| compound | symmetry | method | heat of formation [eV/atom] |
|---|---|---|---|
| KAgF6 | No. 166 | GGA-PBEsol | -1.37 |